Calculated properties

* wurtzite aluminium nitride, Co_i, charge state +1, 2 unpaired electrons: GGA-PBEsol Co–Al distance (4th to 6th nearest Al atoms) 2.42 Å, k_stretch(Co–Al) for the 4th–6th nearest Al 4.0 eV/Å²